r²SCAN gives BaMgO7Te2 in #40 a maximum Pockels coefficient r_max of 1.72 pm/V, a largest EO figure of merit n³r of 13.4 pm/V and a maximum electro-optic figure of merit n³r/ε (ε along the field) of 0.82 pm/V. r2SCAN+rVV10 predicts that Cd3S2Te in #43 (at a temperature of 300 K) has a frequency below which phonons contribute 50% of κ_L of 22 cm^-1 and a frequency below which phonons contribute 90% of κ_L of 72 cm^-1.